Computed values

PET-OMat-S (machine-learned potential) predicts that the Hf2Zr2CN (100) surface (space group Cmmm) (7.5 Å film) has a surface energy of 1.72 J m⁻².
HSE gives LuH2O2Cl (space group P21/m) a theoretical E_g of 6.41 eV.
HISS gives a neutral O vacancy (site 3 of 3) in a sheet of MnTeMoO6 (36-atom cell) (remark: doubtful) an ionization potential (IP) of 6.91 eV.
GGA-PBEsol gives Ca2CuFeO3Se (space group P4/nmm) a B_0 of 95 GPa.
HSE gives the Ca4Ga2N (110) surface (space group I41/amd) (8.4 Å film) a theoretical E_g of 0.00 eV.
GAM predicts that CsCuBi2S4 (space group Cmcm) has a theoretical max. energy gap near E_F of 0.700 eV and a theoretical E_LUMO − E_HOMO of 0.700 eV.
PBE0 gives Rh4Bi3PS4 (space group R3) (remark: doubtful: it includes the strain energy of another functional's geometry) a mixing enthalpy with respect to P213 RhBiS and P213 RhPS of 76.71 meV atom⁻¹.
evGW0@PBEsol gives tin incorporated on the germanium sublattice (next to 2 Ge and 2 Si) in SiGe (space group P-4m2) (1 in 32) a theoretical max. energy gap near E_F of 0.593 eV and a theoretical E_LUMO − E_HOMO of 0.593 eV. In the lab, Si0.5Ge0.5 (alloy, amorphous) shows an optical gap of 1.45 eV (film, hydrogenated a-Si,Ge:H, about 50 at.% Ge, glow discharge, Tauc plot).
r²SCAN predicts that the YbGa (110) surface (space group Pm-3m) (12.4 Å film) (remark: doubtful: two programs disagree under PBEsol) has a surface energy of 0.88 J m⁻².
r²SCAN predicts that a (100)-oriented film of HfTiC2 (about 10 Å thick ({110} on the underlying cubic axes)) has a density of states within about 0.2 eV of the Fermi energy of 0.325 states/eV per atom.
r²SCAN gives RhCu2In (space group I-4m2) an atomic volume of 14.2 Å³ per atom.
GGA-PBEsol predicts that a neutral vacancy on the boron sublattice in ScHf2B6 (space group P-31m) (27-atom cell) (remark: doubtful) has a density of states within about 0.4 eV of the Fermi energy of 0.270 states/eV per atom.
MACE-MPA-0+D3(BJ) (machine-learned potential) gives a sheet of CuGeO3 (space group C2/m) (2 layers) (remark: not the ground state) a cleavage energy of 0.59 J m⁻².
vdW-DF-cx gives tungsten incorporated on the palladium sublattice in TiPd2 (space group I4/mmm) (1 in 18) a density of states within about 0.4 eV of the Fermi energy of 0.742 states/eV per atom.
GGA-PBEsol predicts that a neutral vacancy on the lanthanum sublattice (next to 2 Pt, 1 Rh and 3 Te) in La4RhPtTe2 (space group P2/m) (32-atom cell) has a density of states within about 0.4 eV of the Fermi energy of 0.589 states/eV per atom.
vdW-DF3-opt2 gives the Pd2Au6Al (100) surface (space group C2/m) (7.0 Å film) a density of states within about 0.2 eV of the Fermi energy of 0.331 states/eV per atom.
HSE predicts that a (001)-oriented film of Ba4InO (about 9 Å thick (on the ordered crystal's own axes), with Ca for the outermost Ba) has a vacuum work function of 2.59 eV.
rVV10 gives SnPb5Se8 (space group C2/m) an E_f of -0.40 eV per atom.
GGA-PBEsol predicts that a (001)-oriented film of TaMoB (about 8 Å thick (on the ordered crystal's own axes), with Ni for the outermost Mo) has a vacuum work function of 4.54 eV.
r2SCAN+SOC predicts that Bi substituting for Sb (next to 3 Ca, 1 Hf and 2 Zr) in Ca2HfZrSb4 (space group P2/m) (1 in 16) has a density of states within about 0.4 eV of the Fermi energy of 0.221 states/eV per atom.
r²SCAN gives Mg6RhAg (space group I4/mmm) a density of states within about 0.2 eV of the Fermi energy of 0.323 states/eV per atom.
r²SCAN gives C substituting for O in Ba2ScIrO6 (space group Fm-3m) (1 in 18) a density of states within about 0.4 eV of the Fermi energy of 0.219 states/eV per atom, a spin polarisation of the electronic states near the Fermi level of -81.10 %, a net μ_spin per cell of 4 μB and a max. atomic spin moment m_s of 0.920 μB.
GGA-PBEsol gives the Zr6C2O (010) surface (space group Pnnm) (5.6 Å film) a theoretical E_g of 0.00 eV.
HSE predicts that the Co3CuAl2 (110) surface (space group P4mm) (5.9 Å film) (remark: doubtful: it includes the strain energy of another functional's geometry) has a surface energy of 1.21 J m⁻².
r²SCAN predicts that LiScTiRuO6 (space group P21) has a ρ_calc of 4.851 g/cm^3, an average distance from each atom to its closest neighbor of 1.943 Å, a lattice parameter a of 5.094 Å, a b lattice parameter of 5.296 Å, a lattice parameter c of 7.534 Å and a β (conventional cell) of 90.37 °.
vdW-DF-C09 predicts that Sn4Cd3HgS8 (space group P-3m1) has a theoretical E_g of 0.00 eV.
GGA-PBEsol gives InGa5As3Sb3 (space group Cm) a B_0 of 57 GPa.
r²SCAN predicts that Ca2ZrSnP3N (space group Pm) has a mean N–neighbor distance (6 nearest neighbors) of 2.655 Å and a mean P–neighbor distance (6 nearest neighbors) of 2.783 Å.
r²SCAN predicts that the Fe4Co3 (0001) surface (space group R-3m) (11.3 Å film) has a vacuum work function of 3.98 eV.
HSE predicts that RbMgSbBr6 (space group P312) has a theoretical E_g of 3.79 eV.
r²SCAN gives neutral tin on the sulfur site (site 5 of 9) in Sn8Ge2S9Se (space group P1) (40-atom cell, from the pure elements) (remark: doubtful: it includes the strain energy of another functional's geometry) an energy of formation of 2.10 eV.
SOGGA gives the IrPTe (010) surface (space group Pmn21) (14.7 Å film) a surface energy of 1.55 J m⁻².